r2SCAN+rVV10 shifted to the HSE06 gap gives monoclinic C₁₃H₁₈N₂O in P2₁ a refractive index at long wavelengths of 1.67, an electronic permittivity of 2.78, a refractive index at 589 nm of 1.70, a birefringence at long wavelengths of 0.107, a birefringence at 589 nm of 0.119 and a Abbe number of 35. r2SCAN+rVV10 shifted to the HSE06 gap gives monoclinic BrF₄·2HF in Pc a refractive index at long wavelengths of 1.60, an electronic permittivity of 2.56, a refractive index at 589 nm of 1.64, a birefringence at long wavelengths of 0.189, a birefringence at 589 nm of 0.207 and an onset of direct absorption at 1 per μm of 2.68 eV. r2SCAN shifted to the HSE06 gap predicts that Li4PuO4 in C2/m has a refractive index at long wavelengths of 1.81, an electronic permittivity of 3.26, a refractive index at 589 nm of 1.84, a birefringence at long wavelengths of 0.122, a birefringence at 589 nm of 0.138 and a Abbe number of 34. r2SCAN+U shifted to the HSE06 gap gives Y3MnO7 in C2221 a refractive index at long wavelengths of 2.29, an electronic permittivity of 5.23, a refractive index at 589 nm of 2.66, a birefringence at long wavelengths of 0.235, a birefringence at 589 nm of 0.605 and an onset of direct absorption at 1 per μm of 1.78 eV. r2SCAN+rVV10 shifted to the HSE06 gap predicts that monoclinic C₇H₇NO₂ in P2₁ has a refractive index at long wavelengths of 1.76, an electronic permittivity of 3.08, a refractive index at 589 nm of 1.79, a birefringence at long wavelengths of 0.382, a birefringence at 589 nm of 0.420 and a Abbe number of 26. r2SCAN shifted to the HSE06 gap gives K2Zn3O4 in C2/c a refractive index at long wavelengths of 1.81, an electronic permittivity of 3.28, a refractive index at 589 nm of 1.86, a birefringence at long wavelengths of 0.014, a birefringence at 589 nm of 0.014 and a Abbe number of 18. r2SCAN shifted to the HSE06 gap gives rhombohedral OsLi₆RbO₆ in R3̄m a refractive index at long wavelengths of 1.92, an electronic permittivity of 3.68, a refractive index at 589 nm of 1.97, a birefringence at long wavelengths of 0.044, a birefringence at 589 nm of 0.051 and a Abbe number of 19. r2SCAN+rVV10 shifted to the HSE06 gap gives triclinic CePbLi₂Br₈ in P1̄ a refractive index at long wavelengths of 2.03, an electronic permittivity of 4.10, a refractive index at 589 nm of 2.41, a birefringence at long wavelengths of 0.127, a birefringence at 589 nm of 0.522 and an onset of direct absorption at 1 per μm of 2.06 eV. r2SCAN shifted to the HSE06 gap predicts that monoclinic Pa₂Na₃KS₆ in C2/m has a refractive index at long wavelengths of 2.13, an electronic permittivity of 4.52, a refractive index at 589 nm of 2.34, a birefringence at long wavelengths of 0.146, a birefringence at 589 nm of 0.330 and an onset of direct absorption at 1 per μm of 2.12 eV. r2SCAN+rVV10 shifted to the HSE06 gap predicts that rhombohedral TlLi₂SbCl₆ in R3̄ has a refractive index at long wavelengths of 1.94, an electronic permittivity of 3.77, a refractive index at 589 nm of 2.02, a birefringence at long wavelengths of 0.018, a birefringence at 589 nm of 0.025 and a Abbe number of 15. r2SCAN shifted to the HSE06 gap gives cubic ZrO2 in Fm-3m a refractive index at long wavelengths of 2.20, an electronic permittivity of 4.84, a refractive index at 589 nm of 2.25, a Abbe number of 38, an onset of direct absorption at 1 per μm of 5.50 eV and a computed onset above band gap of 0.52 eV. Measurements on it find a refractive index of 2.18 (cubic, single crystal, at 589 nm, synthetic gem cubic zirconia) and an electronic permittivity of 4.8 (cubic). r2SCAN shifted to the HSE06 gap+SOC gives monoclinic ScBi₂Rb₃S₆ in C2/m a refractive index at long wavelengths of 2.67, an electronic permittivity of 7.15, a refractive index at 589 nm of 3.16, a birefringence at long wavelengths of 0.332, a birefringence at 589 nm of 0.649 and an onset of direct absorption at 1 per μm of 2.31 eV.